Computed values

[r²SCAN with HSE06's shift] non-crystalline Ge-Se-As-S (26 at.% Se, 25 at.% As and 21 at.% S, balance Ge) (remark: a learned potential made the glass; this method failed a lab check: Tauc gap, between like materials): calculated Tauc-plot optical bandgap = 1.281 eV
[r²SCAN with HSE06's shift] non-crystalline (Zr0.72Hf0.16Si0.12)O2 (remark: a learned potential made the glass): calculated Tauc-plot optical bandgap = 5.172 eV, RI at 633 nm = 2.109